Computed values

lonsdaleite germanium, substitutional Pb, 1 of 48 replaced | DFT-HSE06 | energy of substitution 0.91 eV
Co<sub>4</sub>NiCu(11-20) surface (P3m1, trigonal), film 4.9 angstroms in thickness | vdW-DF | DOS within ~0.2 eV of E<sub>F</sub> 1.206 states/eV per atom | spin polarization P close to the Fermi level -73.98 % | highest spin magnetic moment among all atomic sites 1.864 μ_B
Hg<sub>3</sub>Zn<sub>5</sub>S<sub>6</sub>Se<sub>2</sub> (P3m1, trigonal), neutral Hg vacancy defect (site 1 of 3), 48 atoms/cell | DFT-PBEsol (remark: doubtful) | cell spin magnetic moment 0.178 μ_B | highest spin magnetic moment among all atomic sites 0.022 μ_B
TiVGe (Pnma, orthorhombic) | DFT-PBEsol | calculated bandgap energy 0.00 eV
RhSbSe (P2<sub>1</sub>3, cubic), Pb-for-Sb substitution, 1 of 16 replaced | BLYP (remark: doubtful: it includes the strain energy of another functional's geometry) | energy of substitution 0.92 eV
Pd<sub>3</sub>Bi(100) surface (Pmma, orthorhombic), film 7.0 angstroms in thickness | MACE-MPA-0 (machine-learned potential) | E<sub>surf</sub> 0.91 J m-2
Ga<sub>2</sub>Te<sub>5</sub> (digallium pentatelluride) (I4/m, tetragonal), Ir-for-Te substitution (3-fold site), 1 of 20 replaced | optB88-vdW (remark: doubtful: it includes the strain energy of another functional's geometry) | energy of substitution 2.28 eV
Ta<sub>4</sub>CuGa (P4/mcc, tetragonal), neutral O interstitial defect, 24 atoms/cell | EV93 | DOS within ~0.4 eV of E<sub>F</sub> 0.640 states/eV per atom
SrAsO<sub>3</sub> (C2/m, monoclinic) | DFT-PBEsol | cell volume per atom 12.2 Å3/atom
MgScCu<sub>2</sub>, (10-10) slab, film thickness ~11 Å, plane indexed on the ordered lattice, Pd replacing the outermost Cu atoms | DFT-PBEsol | DOS within ~0.2 eV of E<sub>F</sub> 0.638 states/eV per atom
Cs<sub>2</sub>SnF<sub>6</sub> (cesium hexafluorostannate(IV)) (Fm-3m, cubic) | vdW-DF3-opt1 | Hill-averaged shear modulus G<sub>H</sub> 6.82 GPa | Young's modulus (Voigt–Reuss–Hill average) 18.25 GPa | stiffness matrix element C11 27.09 GPa | stiffness matrix element C12 14.61 GPa
Pd<sub>4</sub>NiAlP (P4/mmm, tetragonal), Cu-for-Pd substitution, 1 of 16 replaced | BEEF-vdW | DOS within ~0.4 eV of E<sub>F</sub> 0.289 states/eV per atom
Ca<sub>2</sub>AlF<sub>8</sub> (C2/m, monoclinic) | r2SCAN+D3(BJ)-ATM | formation enthalpy -3.67 eV/atom
Ba<sub>3</sub>Pd<sub>7</sub>In<sub>2</sub> (C2/m, monoclinic) | PET-MAD-S 1.6 (machine-learned potential) | compression modulus 75 GPa
L12 MnPt<sub>3</sub> (Pm-3m, cubic), Ni-for-Mn substitution, 1 of 8 replaced | DFT-PBEsol (remark: doubtful) | spin polarization P close to the Fermi level 21.57 % | cell spin magnetic moment 29.97 μ_B
FrICl2 (R-3m, rhombohedral) | PET-MAD-S 1.6+D3(BJ) (machine-learned potential) (remark: without LO-TO splitting) | highest phonon wavenumber at q = 0 (without LO–TO splitting) 256 cm-1